DFT results

[PBEsol] LaS2 [C2/m, monoclinic]: computed band gap = 1.79 eV
[r²SCAN] Pd2CuSn4 [R-3m, rhombohedral], at p = 2 GPa (remark: without LO-TO splitting): highest zone-center phonon frequency = 224 cm⁻¹
[GAM] BiCuSeTe [R-3m, rhombohedral]: formation energy = -0.08 eV per atom
[r²SCAN] Ca6ZrSe8 [Fm-3m], +1.2% biaxial strain in the (111) plane: energy relative to the unstrained cell = 2.129 meV/atom, mean in-plane stress, positive in tension = 1.027 GPa
[PBEsol] Cs2InGaH4 [Amm2, orthorhombic]: formation energy = -0.22 eV per atom
[HSE06] Au3Ag [I4/mmm, tetragonal]: density of states within about 0.2 eV of the Fermi level = 0.227 states/eV per atom, mean Fermi velocity = 14.79 10⁵ m/s
[PET-MAD-S 1.6 (machine-learned potential)] Hf2VMo2 [R-3m]: volume = 17.3 Å³ per atom
[PET-OMAD-S (machine-learned potential)] VRh3 [Pm-3m]: bulk modulus = 267 GPa
[rev-vdW-DF2] PtN2O2 [R-3m, rhombohedral], +1.5% (0001) biaxial strain (remark: without LO-TO splitting): highest zone-center phonon frequency = 2429 cm⁻¹
[PBEsol] Ca3Hg2P4 [C2/m]: bulk modulus = 59 GPa
[HISS] MoPt3 [Pmmn, orthorhombic], +1.6% (100) biaxial strain: energy relative to the unstrained cell = 12.61 meV/atom, mean in-plane stress, positive in tension = 8.142 GPa
[PBEsol] RbFeIrAs2 [I-4m2, tetragonal]: largest spin moment on one atom = 0.445 μB